First-principles data

crystal & symmetry & case & method & remark & substitution energy [eV] \\
\hline
Ga$_{3}$N$_{2}$P & P3m1, #156 & point defect In$_\text{Ga}$ (next to 1 N), 1 out of 12 & DFT-PBEsol & - & 1.68 \\
BiAlS$_{2}$ & C2/m, #12 & point defect Pb$_\text{Al}$, 1 out of 8 & DFT (LDA) & doubtful & 3.35 \\
ZnAg$_{4}$ & C2/m, #12 & point defect In$_\text{Zn}$, 1 out of 7 & PET-MAD-S 1.6 (machine-learned potential) & - & 0.05 \\
Ti5NbC3 & C2/m & Ag substituting for Ti (site 2 of 4), 1 in 20 & r²SCAN+SOC & doubtful: it includes the strain energy of another functional's geometry & 3.32 \\
RuTiSi & Pnma, #62 & point defect Al$_\text{Si}$, 1 out of 8 & DFT-r2SCAN & - & 1.17 \\
Ti6CSb2 & P-62m & Cl substituting for C, 1 in 6 & r²SCAN+D3(BJ) & - & 0.84 \\
Au$_{2}$IrSc & P4/mmm, #123 & point defect Ti$_\text{Sc}$, 1 out of 8 & DFT-HSE06 & - & 1.37 \\
ordered Sc$_{3}$AsTe$_{1.5}$Se$_{0.5}$ & P$\bar{1}$, #2 & point defect I$_\text{Te}$ (site 1 of 2), 1 out of 9 & r²SCAN+SOC & doubtful: it includes the strain energy of another functional's geometry & 0.90 \\
Th$_{3}$As$_{4}$ & I$\bar{4}$3d, #220 & point defect Y$_\text{Th}$, 1 out of 12 & r²SCAN-L & - & 0.65 \\
Ti$_{2}$GeO$_{6}$ & C2/c, #15 & point defect Ga$_\text{Ge}$, 1 out of 4 & mBEEF & doubtful: it includes the strain energy of another functional's geometry & 2.29 \\
zinc gallate spinel & - & point defect As$_\text{O}$, 1 out of 16 & DFT-HSE06 & doubtful: it includes the strain energy of another functional's geometry & 7.37 \\
SrRh2B2 & Fddd & Ba substituting for Sr, 1 in 8 & DFT-PBEsol & - & 0.57 \\